Calculated properties

Q: What does HSE06 on r²SCAN geometries give for a Zn atom (bonded to 5 O; 3.90 Å from the defect) at an O vacancy holding one H (charge +1; as H on metal; the missing O was bonded to 1 In, 2 Ga and 1 Zn; nearest metals Ga at 1.8 Å, Zn at 2.1 Å, Ga at 2.3 Å, In at 2.4 Å and Ga at 3.5 Å) in amorphous In-Ga-Zn oxide (In:Ga:Zn = 1:4:1) (remark: such values missed their lab check; a learned potential made the glass)?
A: The QCC C_Q for Zn-67 is 25.9 MHz.

Task: estimate the DFT (r2SCAN) result for substitutional Ru on the Cu site at the coincidence-site interface of Al-terminated θ-CuAl2(001) and O-terminated α-quartz SiO2(0001) (area per solute 1.08 nm², supercell with 3:5 surface cells, rotation angle 15°, in-plane strains in SiO2 of 3.5% and -0.4%) (remark: this method missed its lab check; an idealized interface, with no sites tried inside the SiO2; the partner has distorted; the conductor would break within itself first; the fracture surfaces are metastable; the bare oxygen-rich face may have a lower form).
Answer: Rice-Wang ΔW_sep per solute, solute retained on the cleaved CuAl2 surface (< 0 embrittling) 0.36 eV and ΔW_sep (solute on the CuAl2 fracture surface) 0.05 J/m²

Task: estimate the r²SCAN+rVV10 result for an unsupported (10-10) nanosheet of 6 cation layers taken from the wurtzite polymorph of AlN (P6_3mc) (bare 3×2 supercell of 92 Å² with 1 In substituting for Al, dopants at mid-film) (remark: not checked against measurements).
Answer: average bond-vector change from doping in the 1-from-surface cation layer, both-face mean 0.01 angstrom, average bond-vector change from doping in the 2-from-surface cation layer, both-face mean 0.02 angstrom and average bond-vector change from doping in the 3-from-surface cation layer, both-face mean 0.04 angstrom

Q: What does HSE06 ΔSCF on r²SCAN+rVV10 geometries give for a Hf atom (bonded to 4 Cl, and to 2 O of the surface) of intact adsorbed HfCl4 on bare wurtzite ZnO(10-10) surface (surface concentration Γ = 0.75 nm⁻²) (remark: not checked against measurements; less sure, as electrons probably drifted into a level that the hole pulls down; less sure for a transition metal in a compound)?
A: The Hf 4f7/2 binding energy shift relative to Hf bonded to 4 Cl in gas-phase HfCl4 is -1.49 eV.